DFT results

wurtzite-structure GaN with 6.25% cation-site occupancy by germanium and 2.08% charge-compensating metal-site vacancies, 0 GPa, Ga44Ge3N48 quasirandom supercell, single configuration, one polar domain; GGA-PBEsol (remark: the same calculation in r2SCAN+rVV10 missed its lab check); piezoelectric strain coefficient d33 2.8 pm/V; piezoelectric strain coefficient d31 -1.5 pm/V; piezoelectric strain coefficient d15 -3.4 pm/V; clamped-film piezoelectric coefficient d33,f along c 2.11 pm/V
magnesium- and niobium-codoped wurtzite GaN, with 4.17% and 2.08% of cation sites occupied, respectively, 0 GPa, Ga45Mg2NbN48 quasirandom supercell, single configuration, one polar domain; HSE (remark: the same calculation in r2SCAN+rVV10 missed its lab check); piezoelectric strain coefficient d33 3.0 pm/V; piezoelectric strain coefficient d31 -1.5 pm/V; piezoelectric strain coefficient d15 -3.0 pm/V; clamped-film piezoelectric coefficient d33,f along c 2.22 pm/V
wurtzite GaN with Be on 8.33% of the cation sites and Ti on 8.33% of the cation sites, stress-free, one quasi-random Ga40Be4Ti4N48 cell, single domain; DFT-LDA (remark: the same calculation in r2SCAN+rVV10 missed its lab check); piezoelectric strain coefficient d33 3.1 pm/V; piezoelectric strain coefficient d31 -1.5 pm/V; piezoelectric strain coefficient d15 -2.7 pm/V; clamped-film piezoelectric coefficient d33,f along c 2.24 pm/V
wurtzite AlN with Hf on 12.5% of the cation sites and compensating vacancies on 4.17% of the cation sites, stress-free, one quasi-random Al40Hf6N48 cell, single domain; r²SCAN (remark: the same calculation in r2SCAN+rVV10 missed its lab check); piezoelectric strain coefficient d33 12.1 pm/V; piezoelectric strain coefficient d31 -4.0 pm/V; piezoelectric strain coefficient d15 -2.2 pm/V; clamped-film piezoelectric coefficient d33,f along c 8.69 pm/V